Simulation summary

Sr3Th2PuAs6 (No. 12) by r²SCAN+rVV10 → theoretical band gap Eg 0.3 eV
Ra2ThS6 (No. 137) by r²SCAN+rVV10 → theoretical band gap Eg 1.7 eV
K3Pu3GeS8 (No. 166) by DFT-HSE06 (remark: HSE06 closes the semilocal gap, though in our runs on magnetic salts it nearly always widened so narrow a gap, so its electrons may have settled in another state) → theoretical band gap Eg 0.0 eV
Rb2Al2O(OH)6 (No. 41) by DFT-HSE06 → theoretical band gap Eg 6.3 eV
Rb2KPaF8 (No. 119) by DFT-r2SCAN → theoretical band gap Eg 5.1 eV
BaHfSe3 (C2/c) by DFT-HSE06 → theoretical band gap Eg 0.5 eV
RbZnVCl6 (No. 5) by r²SCAN+U+rVV10 → theoretical band gap Eg 1.6 eV
BaSrMnTe3 (No. 63) by DFT-HSE06 → theoretical band gap Eg 2.1 eV